We ran r²SCAN+rVV10 on the reaction Si-N + H2O → Si-OH + H-N of one molecule with one Si-N bond in amorphous Si4O5N2 (at one 1.84 Å bond picked for a low transition state and for a low product, with the attacked Si bonded to 3 O and 1 N, and the leaving N to 3 Si at angles of 110° and 142° to the bond) (remark: a learned potential made the glass) and found that its zero-point energy correction to the pre-reaction complex energy (relative to the free gas and the empty glass) is 0.14 eV and its ZPE-corrected minus uncorrected reaction energy (both measured from the free gas and the empty glass) is 0.15 eV.
When the reaction Si-O + H2O → Si-OH + H-O of one molecule with one Si-O bond in silicon oxycarbide (amorphous, 9 at% C, 0 at% H, model formula Si42C10O64) (for one representative 1.63 Å Si–O bond, attacked Si coordinated by 3 O and 1 C, leaving O by 2 Si, Si–O–Si angle 139°) is calculated with r²SCAN+rVV10 (remark: the glass is a bond-switching model; other bonds change too), the zero-point energy correction to the pre-reaction complex energy (relative to the free gas and the empty glass) is 0.16 eV and the ZPE-corrected minus uncorrected reaction energy (both measured from the free gas and the empty glass) is 0.12 eV.
We ran r²SCAN+rVV10 on the reaction P=O + H2O → P(OH)-OH of one molecule with one P=O bond in phosphosilicate glass (PSG) with P:Si = 1:8 (Si32P4O74 model) (for a typical P=O bond of 1.45 Å, d(P–O) = 1.45, 1.57, 1.57, 1.58 Å at the attacked P, doubly bonded O coordinated to 1 P) (remark: the glass is a bond-switching model) and found that its zero-point energy correction to the pre-reaction complex energy (relative to the free gas and the empty glass) is 0.11 eV, its zero-point correction to ETS, with the free gas and the empty glass as reference is -0.01 eV and its ZPE-corrected minus uncorrected reaction energy (both measured from the free gas and the empty glass) is 0.13 eV.
We ran r²SCAN+rVV10 on the reaction Si-N + HBr → Si-Br + H-N of one molecule with one Si-N bond in amorphous Si36N22C28H54 (SiCN:H, [H] = 39 at.%) (at a representative 1.76 Å Si–N bond, attacked Si coordinated by 1 H, 1 N and 2 C, leaving N by 3 Si at 106° and 117° to the bond) (remark: the glass is a bond-switching model) and found that its zero-point energy correction to the pre-reaction complex energy (relative to the free gas and the empty glass) is 0.06 eV and its ZPE-corrected minus uncorrected reaction energy (both measured from the free gas and the empty glass) is 0.15 eV.
When the reaction Si-O + HBr → Si-Br + H-O of one molecule with one Si-O bond in CH2-bridged OSG (SiCOH) with CH2 at 25% of the bridging sites (modeled as Si32C16O48H32) (attack on Si bonded to 4 O, cleaving one typical 1.62 Å bond to O that bridges 2 Si at 136°) is calculated with r²SCAN+rVV10 (remark: the glass is a bond-switching model), the zero-point energy correction to the pre-reaction complex energy (relative to the free gas and the empty glass) is 0.07 eV.
When the reaction Si-H + HCl → Si-Cl + H2 of one molecule with one Si-H bond in hydrogenated amorphous silicon carbide (a-SiC:H, 42 at.% H, Si40C44H60 cell) (at one 1.49 Å bond picked for a low transition state and for a low product, with the attacked Si bonded to 1 H and 3 C, and the leaving H to 1 Si) is calculated with r²SCAN+rVV10 (remark: the glass is a bond-switching model), the zero-point energy correction to the pre-reaction complex energy (relative to the free gas and the empty glass) is 0.05 eV, the zero-point correction to ETS, with the free gas and the empty glass as reference is 0.00 eV and the ΔE_ZPE for the reaction of the free gas with the empty glass, with the by-product removed to the gas phase is -0.10 eV.
When the reaction Si-O + H2S → Si-SH + H-O of one molecule with one Si-O bond in amorphous SiO2 (at one 1.64 Å bond picked for a low transition state, with the attacked Si bonded to 4 O, and the leaving O to 2 Si at an angle of 128° to the bond) is calculated with r²SCAN+rVV10 (remark: a learned potential made the glass), the zero-point energy correction to the pre-reaction complex energy (relative to the free gas and the empty glass) is 0.08 eV, the zero-point correction to ETS, with the free gas and the empty glass as reference is 0.00 eV and the ZPE-corrected minus uncorrected reaction energy (both measured from the free gas and the empty glass) is 0.14 eV.
We ran r²SCAN+rVV10 on the reaction Si-F + HF → Si-F + HF of one molecule with one Si-F bond in fluorosilicate glass (SiOF) with 7% F (modelled as Si36F8O68) (at one 1.58 Å bond picked for a low transition state, with the attacked Si bonded to F at 1.58, O at 1.60, O at 1.61 and O at 1.61 Å, and the leaving F to Si at 1.58 Å, the 2nd of 2 such) (remark: the glass is a bond-switching model) and found that its zero-point energy correction to the pre-reaction complex energy (relative to the free gas and the empty glass) is 0.06 eV and its zero-point correction to ETS, with the free gas and the empty glass as reference is 0.00 eV.